Formula  Symmetry  System  Functional  ¹⁴N NQCC [MHz]  Voronoi atomic spin population ρ [electrons]
beta-Si3N4  P63/m  B on Si's site next to C on N's site, charge -1, spin 1/2, on the N site with 3 Si at a mean 1.73 Å, about Cs symmetry, nucleus: N with 3 Si at 1.73 to 1.74 Å, 2.86 Å from the atom with the most spin, mean of 2 alike  r2SCAN on HSE06 geometries  -2.04  0.054